| Crystal | Space group | observed | Method | Remark | Formation energy [eV/atom] |
|---|---|---|---|---|---|
| TaNb2P3 | Cm | - | DFT-PBE | - | -1.03 |
| NaAgCl2 | P4/mmm, #123 | - | DFT-PBEsol | - | -1.13 |
| LiGaTe2 (lithium gallium telluride) | P4/mmm, #123 | - | DFT-PBEsol | - | -0.31 |
| ZnBiS | Pnma, #62 | - | PET-OMat-S (machine-learned potential) | - | -0.23 |
| ordered Hf0.75Zr0.25O2 | I-42m, #121 | - | DFT-PBE | doubtful: it includes the strain energy of another functional's geometry | -3.44 |
| NiO | P42/mmc | NiO (Fm-3m): formation enthalpy = -239.7 kJ/mol (298.15 K) | revPBE | doubtful: it includes the strain energy of another functional's geometry | -0.67 |
| MoC | P63mc | MoC (phase not stated): formation enthalpy = -28.5 kJ/mol (298.15 K) | DFT-r2SCAN | - | 0.07 |
| PtCu3Al4 | P4/mmm, #123 | - | DFT-PBEsol | - | -0.38 |